Rb2ThBr2I4 (space group C2/m), on the lattice of Cs2ThBr2I4 by DD-r²SCANH+SOC → calculated smallest direct gap 5.437 eV
orthorhombic Al5 Ga1 P6 (space group C222) by HSE06 hybrid DFT → calculated smallest direct gap 2.309 eV
trigonal S3 Te1 W2 (space group P3m1), ε_[11-20] = +1%, uniaxial by r²SCAN+rVV10 → calculated smallest direct gap 0.979 eV
orthorhombic Cd1 Na2 S2 Se2 Si1 (space group Fmm2) by r²SCAN-L → calculated smallest direct gap 1.940 eV